DFT results

Task: estimate the PBEsol on HSE06 geometries result for Sc_{Hf} in monoclinic hafnium(IV) oxide in P2₁/c (charge +1, spin 1, about C1 symmetry, nucleus: O with 3 Hf at 2.05 to 2.20 Å, 4.03 Å from the atom with the most spin) (remark: a lower, rearranged state exists).
Answer: isotropic hyperfine parameter a for ¹⁷O -5.30 MHz, electron–nuclear dipolar coupling constant T for ¹⁷O (A∥ = A_iso + 2T) -9.39 MHz, electric quadrupole interaction constant eQV_zz/h of O-17 -2.11 MHz and net spin within the atom's Voronoi cell 0.125 electrons

Q: What does r2SCAN-D4/SMD//B3LYP-D4 give for the hydrolytic splitting of the Ge–Ge bond of the Ge model cluster GeH(OH)₂-GeH₃ in water with the help of H₃PO₄ (1 M etchant, +3 explicit H2O, direct reaction, no adduct formed) (remark: this method missed its lab check)?
A: The relative Gibbs energy of the pre-reactive complex (25 °C, separated reactants as zero) is 5.7 kJ/mol, the free energy of the first transition state (Ge–O bond formation, Ge–Ge bond breaking and hydrogen transfer) with respect to the isolated reactants at 25 °C is 141.3 kJ/mol, the Gibbs free energy of the intermediate (bond cleaved, new group on the central atom) relative to the separated reactants at 25 °C is 131.7 kJ/mol, the G(TS2, 2 H transfers) − G(separated reactants) at 25 °C is 127.9 kJ/mol and the ΔG of the product complex vs. separated reactants (25 °C) is 10.7 kJ/mol.

Task: estimate the r²SCAN result for a Ga atom (bonded to 5 O at 1.84 to 2.09 Å) in amorphous Ga-Zn oxide (Ga:Zn = 5:1) (defect-free, quenched sample 8) (remark: such values missed their lab check; a learned potential made the glass).
Answer: ⁷¹Ga C_Q -15.2 MHz and ηQ 0.64

Q: What does r2SCAN molecular dynamics give for the recoil ejection of AlCl from the surface of clean Al(111) surface after addition of 10.9 Cl/nm² (kick along the outward normal to the group fragment of 1 Al and 1 Cl as a whole with ligands that it shared with its neighbours, which has 7 Al-Al and 1 Cl-Al bonds to the surface and whose Al lies 5.66 Å below the highest atom, 0.83 nm² cell at 0 K) (remark: not checked against measurements)?
A: The outward kinetic energy left to the fragment of 1 Al and 1 Cl once it has escaped (estimated after a recoil of 3.125 eV) is 0.27 eV, the outward kinetic energy left to the fragment of 1 Al and 1 Cl once it has escaped (estimated after a recoil of 3.27 eV) is 0.43 eV and the outward kinetic energy left to the fragment of 1 Al and 1 Cl once it has escaped (estimated after a recoil of 3.829 eV) is 0.82 eV.

Q: What does HSE06 give for a nearest-neighbor Hᵢ–Hᵢ pair in cubic yttrium sesquioxide (charge -1, spin 1/2, about C3 symmetry, nucleus: Y with 6 O at 2.25 to 2.34 Å, 4.44 Å from the atom with the most spin, mean of 3 alike) (remark: this charge is never the stable one; the isotropic part lacks core polarization)?
A: The ⁸⁹Y hyperfine A-tensor eigenvalue of smallest magnitude is -1.46 MHz, the yttrium-89 principal hyperfine coupling of intermediate magnitude is -1.49 MHz and the yttrium-89 principal hyperfine coupling of greatest magnitude is -2.13 MHz.

Task: estimate the r2SCAN with HSE06 band edges + a polaron self-interaction correction result for K_{Ga} in GaAl₃P₄ in P4̄3m (atomically ordered alloy, growth limit most favourable to defect formation, potassium and gallium chemical potentials of -0.84 and -0.66 eV, respectively, measured from the elements) (remark: not converged with the cell's size; not checked against measurements).
Answer: E_f(q = -1, EF = E_VBM) 5.38 eV and defect formation energy with EF halfway between the VBM and CBM 4.23 eV

Task: estimate the HSE06 result for Zn_{La} in A-type lanthanum sesquioxide (charge -2, spin 1/2, about Cs symmetry, nucleus: La with 7 O at 2.39 to 2.73 Å, 5.54 Å from the atom with the most spin) (remark: this charge is never the stable one; the isotropic part lacks core polarization).
Answer: ¹³⁹La A-tensor principal component (smallest in magnitude) 25.4 MHz, ¹³⁹La A-tensor principal component (intermediate in magnitude) 25.9 MHz and principal ¹³⁹La hyperfine coupling of largest magnitude 28.4 MHz

Task: estimate the r2SCAN+rVV10 with HSE06 band edges result for Re_{Mg} in MgZnSe₂ in P4̄m2 (ordered alloy, Re and Mg chemical potentials of 0 and 0 eV, respectively, referenced to the pure elements) (remark: an unsure finite-size correction; not checked against measurements).
Answer: E_f(q = +3, EF = E_VBM) 2.98 eV

Task: estimate the HSE06 on r2SCAN+rVV10 geometries result for layered hexagonal (held flat) GaN with Mg on 4.17% of the cation sites and Ge on 4.17% of the cation sites (stress-free, one quasi-random Ga44Mg2Ge2N48 cell) (remark: this method missed its lab check).
Answer: calculated VBM–CBM gap (counting any defect levels) 2.65 eV

Task: estimate the r2SCAN-D4/SMD//B3LYP-D4 result for HF-mediated Si–O bond cleavage of Si(OH)F₂-OH in water (3 extra explicit H2O, [etchant] = 1 M, associative alternative to the lowest pathway found) (remark: this method missed its lab check; the vibrations don't confirm a saddle).
Answer: overall free-energy barrier ΔG‡ (25 °C, largest climb from the reactants or any earlier minimum) 35.9 kJ/mol

Q: What does LAK give for Si-substituted Ti site in an a-Al₂O₃ stack with TiN(001) electrodes on both sides and 5.2 more O per square nanometre (1.0 Å from the outermost electrode layer at interface 1, site with 5 N + 1 O nearest neighbours, areal density 8.6×10¹³ cm⁻²) (remark: one site in one model; the defect moves or rebonds away from this site)?
A: The atoms-in-molecules (AIM) net charge on the silicon atom is 3.25 e.

Task: estimate the HISS result for a near-interface V_O–S defect at Al₂O₃ on the cation-terminated In₀.₅Ga₀.₅As(001) surface (0.1 Å into the In₀.₅Ga₀.₅As from interface 1, its upper cation-terminated (001) face against Al₂O₃) (remark: one site in one model; includes a wider rearrangement of the stack; not checked against measurements).
Answer: passivation reaction energy (negative if exothermic) exchanging atoms with orthorhombic S8 (Fermi level at mid-gap of In0.5Ga0.5As) -0.89 eV and passivation reaction energy (negative if exothermic) from H2S, releasing H2 (Fermi level at mid-gap of In0.5Ga0.5As) -0.39 eV

Task: estimate the RPBE ΔSCF on r2SCAN+rVV10 geometries result for a Cl atom (bonded to Ir of the surface) of reacted SOCl2 (split into ClOS (on Ir and O) and Cl (on Ir)) on Ir(111) with one fcc-bound O atom per four top-layer Ir atoms (2×2 periodicity) (surface coverage 0.98 nm⁻²) (remark: not checked against measurements; other products may be lower).
Answer: Cl 2p3/2 binding energy shift relative to Cl bonded to S in gas-phase SOCl₂ (work function of the adsorbate-free surface added) -3.24 eV

Task: estimate the r²SCAN result for a Ga atom (bonded to 4 O; 3.84 Å from the defect) at an O vacancy (charge 0; the missing O was bonded to 3 Ga; nearest metals Ga at 1.5 Å, In at 2.2 Å, Ga at 2.8 Å, Ga at 2.9 Å and Ga at 3.4 Å) in non-crystalline In-Ga oxide of metal composition In:Ga = 1:2 (remark: not checked against measurements; a learned potential made the glass; with the core hole its sign may differ).
Answer: Ga 1s BE shift (initial state only) vs. mean Ga BE of the defect-free film -0.37 eV and Ga 1s binding energy shift without final-state effects, relative to the same atom in the absence of the defect -0.28 eV

Q: What does r2SCAN on r2SCAN+rVV10 geometries give for an m-Hf₀.₅Zr₀.₅O₂ (001) slab in vacuum (P21/c, 6 cation layers) (Hf and Zr on alternating planes, 2×1 lateral cell, bare faces, 1 Zn_Hf + 1 V_O in each 53 Å² cell, dopants at the film centre) (remark: not checked against measurements; its sign can depend on which middle layer the dopants took)?
A: The doping-induced shift in the vacuum-level offset (high-E_vac side minus low-E_vac side, as assigned before doping) is 0.26 eV.

Task: estimate the LDA result for Pbcn-phase Hf₀.₇₅Zr₀.₂₅O₂ with Ti substituting 3.12% of the cations (0 GPa, Hf₂₃Zr₈TiO₆₄ quasirandom supercell, single configuration) (remark: not checked against measurements).
Answer: E − E_Pca2_1 123.0 meV per formula unit

Task: estimate the harmonic transition-state theory on r2SCAN+rVV10//rev-vdW-DF2 result for the dissociation of adsorbed Hf(NH)Cl₃ into adsorbed Hf(NH)Cl₂ and Cl on the Hf/N-terminated HfN(100) surface (remark: the same calculation in rev-vdW-DF2 missed its lab check on barriers).
Answer: log10 of the forward rate coefficient in s⁻¹ at 200 °C 2.9, log10 of the forward rate coefficient in s⁻¹ at 300 °C 4.7, log10 of the forward rate coefficient in s⁻¹ at 400 °C 5.9 and log10(k_rev/s⁻¹) at 300 °C, per site at unit coverages 9.3

Task: estimate the r²SCAN result for an O atom (bonded to 1 In and 2 Ga; 2.16 Å from the defect) at interstitial H (charge -1; as H on metal; nearest metals Ga at 1.5 Å, Ga at 2.2 Å, Ga at 2.6 Å, Ga at 3.2 Å and Ga at 3.3 Å) in non-crystalline In-Ga oxide of metal composition In:Ga = 1:5 (remark: not checked against measurements; a learned potential made the glass; usually not the lowest form at this charge; without the cell's charged background, about 0.2 eV higher per unit of positive charge; with the core hole its sign may differ).
Answer: O 1s BE shift (initial state only) vs. mean O BE of the defect-free film -0.05 eV and O 1s binding energy shift without final-state effects, relative to the same atom in the absence of the defect -0.16 eV

Task: estimate the r2SCAN+rVV10 result for the band of the O-H stretch of OH bonded to Hf (the 2nd highest in wavenumber of 3 such; one mode per cell) at the reacting site before the step Hf-O-H* + Ti(OMe)4 → Hf-O-Ti(OMe)3* + MeOH (earlier: HfCl4 binds at O-H and loses Cl as HCl, then H2O replaces the grafted group's Cl with OH, releasing HCl (three times)) on hydroxylated α-cristobalite SiO₂(101) (single silanols, 4.9 OH/nm²) (cell area 1.6 nm²).
Answer: mean bond length ⟨r⟩ of the stretching bonds 0.959 Å and longitudinal interatomic force constant (Cartesian IFC) of the bond 51.2 eV/Å²

Q: What does PBEsol give for a (100) superlattice of anatase TiO2 and SnO2 (3 and 1 cation planes in turn, stress-free, space group Pmma) (remark: not checked against measurements)?
A: The softest optical mode frequency at Γ (48 atoms per cell, LO-TO splitting not included) is 43 cm⁻¹ and the Gamma-point frequency of the top optical branch (48-atom cell, nonanalytic term omitted) is 837 cm⁻¹.

Task: estimate the r2SCAN ΔSCF on r2SCAN+rVV10 geometries result for an N atom (bonded to 2 H and C, and to Ru of the surface; donating an H bond to O) of intact adsorbed (3-aminopropyl)triethoxysilane on ruthenium (0001) bearing a complete H adlayer in the fcc positions (surface coverage 0.63 nm⁻²) (remark: not checked against measurements; at best metastable, as a reacted form is lower).
Answer: core-level N 1s binding-energy shift (relative to N bonded to 2 H and C in gaseous APTES, after adding the adsorbate-free surface's work function) -0.46 eV, initial-state part of the N 1s shift (relative to N bonded to 2 H and C in gaseous APTES, after adding the adsorbate-free surface's work function) 2.47 eV and final-state (screening) part of the N 1s shift (relative to N bonded to 2 H and C in gaseous APTES, after adding the adsorbate-free surface's work function) -2.93 eV

Task: estimate the r²SCAN result for a Zn atom (neighbours O at 1.94, 1.96, 2.06 and 2.10 Å; nearest metal Zn at 2.93 Å; 3.77 Å from the defect) at interstitial H (charge +1; as a hydroxyl; nearest metals Zn at 2.4 Å, In at 2.5 Å, Zn at 2.5 Å, In at 2.9 Å and Zn at 3.1 Å) in amorphous In-Zn oxide (In:Zn = 2:1) (remark: such values missed their lab check; a learned potential made the glass).
Answer: ⁶⁷Zn NQCC (C_Q) 33.4 MHz and ηQ 0.52

Q: What does HSE06 give for a nearest-neighbor Zr_{Al}–F_{O} pair in α-aluminum(III) oxide in R3̄c (charge -1, spin 1/2, about C1 symmetry, nucleus: O with 4 Al at 1.86 to 1.99 Å, 3.27 Å from the atom with the most spin)?
A: The isotropic hyperfine parameter a for ¹⁷O is -22.2 MHz, the electron–nuclear dipolar coupling constant T for ¹⁷O (A∥ = A_iso + 2T) is -2.33 MHz, the electric quadrupole interaction constant eQV_zz/h of O-17 is 2.38 MHz, the quadrupolar asymmetry parameter ηQ is 0.50, the net spin within the atom's Voronoi cell is 0.025 electrons and the site-projected net spin of s character (PAW sphere) is 0.002 electrons.

Q: What does r2SCAN with HSE06 band edges give for Ni_{Nb} in B-diniobium pentoxide (growth conditions chosen to minimise the dopant's formation energy, chemical potentials of -1.73 eV (Ni) and -7.36 eV (Nb) referenced to the elements) (remark: not checked against measurements)?
A: The E_f(q = -3, EF = E_VBM) is 9.26 eV and the defect formation energy with EF halfway between the VBM and CBM is 3.16 eV.